Simulation summary

LAK predicts that Pt₅Au (P4/mmm, no. 123) has a mean density of states in a window of roughly ±0.2 eV centred on E_F of 1.419 states/eV per atom.

HISS predicts that NbV₂Si (Ama2, no. 40) has a mean density of states in a window of roughly ±0.2 eV centred on E_F of 0.782 states/eV per atom.

HSE06 hybrid DFT gives HfTaAl (Ima2, no. 46) a mean density of states in a window of roughly ±0.2 eV centred on E_F of 0.320 states/eV per atom.

AM05 predicts that ordered Mn₂FeGe₀.₅Si₀.₅ (P-4m2, no. 115) (at 16 GPa) (remark: doubtful) has a mean density of states in a window of roughly ±0.2 eV centred on E_F of 0.424 states/eV per atom, a spin polarisation of the electronic states near the Fermi level of 61.37 % and a highest spin moment of any atom of 2.333 μB.

r2SCAN meta-GGA gives TaNi₂Sn (Fm-3m, no. 225) a mean density of states in a window of roughly ±0.2 eV centred on E_F of 0.415 states/eV per atom and a mean Fermi velocity ⟨v_F⟩ of 5.057 10⁵ m/s.

HSE06 hybrid DFT predicts that ordered W₀.₃₇₅Mo₀.₆₂₅ (P4/mmm, no. 123) (same cell size and shape as W₃Cr₅) has a mean density of states in a window of roughly ±0.2 eV centred on E_F of 0.298 states/eV per atom.

optB88-vdW predicts that VAg (Pmma) has a mean density of states in a window of roughly ±0.2 eV centred on E_F of 0.951 states/eV per atom and a mean Fermi velocity ⟨v_F⟩ of 2.770 10⁵ m/s.

DFT-LDA gives Au₂InSn₃ (P-4m2, no. 115) a mean density of states in a window of roughly ±0.2 eV centred on E_F of 0.354 states/eV per atom.

HSE03 predicts that Ba₂TaSnO₆ (P4/mmm, no. 123) (at 12 GPa) has a mean density of states in a window of roughly ±0.2 eV centred on E_F of 0.239 states/eV per atom.

HISS predicts that gamma-TiCu (P4/nmm, no. 129) has a mean density of states in a window of roughly ±0.2 eV centred on E_F of 0.421 states/eV per atom and a mean Fermi velocity ⟨v_F⟩ of 4.897 10⁵ m/s.

HISS predicts that La₆Al₂O (Fm-3m, no. 225) (-0.75% [110] uniaxial strain) has a mean density of states in a window of roughly ±0.2 eV centred on E_F of 0.712 states/eV per atom, an energy relative to the unstrained structure of 0.352 meV atom⁻¹ and a tension-positive uniaxial stress of -0.538 GPa.

r2SCAN+rVV10 predicts that NbWTe₄ (P2/m, no. 10) has a mean density of states in a window of roughly ±0.2 eV centred on E_F of 0.499 states/eV per atom, a shear modulus (VRH average) of 27.90 GPa, a polycrystalline Young's modulus (Hill) of 66.66 GPa and a ν_VRH of 0.195.

HSE06 hybrid DFT gives Ga₃AlN₃As (P3m1, no. 156) a mean density of states in a window of roughly ±0.2 eV centred on E_F of 0.058 states/eV per atom.

HSE06 hybrid DFT predicts that HfNbV₄ (F-43m, no. 216) has a mean density of states in a window of roughly ±0.2 eV centred on E_F of 1.569 states/eV per atom.

optB86b-vdW gives TaNb3 (P4/nmm) a mean density of states in a window of roughly ±0.2 eV centred on E_F of 1.480 states/eV per atom.

HSE06 hybrid DFT predicts that Al₂Ni₃As (R-3m, no. 166) (same cell size and shape as Mg₂Ni₃As) (remark: doubtful: the average over energy may be far from the value at the Fermi level itself, and can even change the other way) has a mean density of states in a window of roughly ±0.2 eV centred on E_F of 0.293 states/eV per atom.